TiLi (P4/nmm) by r2SCAN => theoretical E$_{gap}$ 0.00 eV
cubic FeRbCl₃ (Pm3̄m), +0.75% uniaxial strain along [001] by HSE06 (remark: doubtful) => theoretical E$_{gap}$ 3.40 eV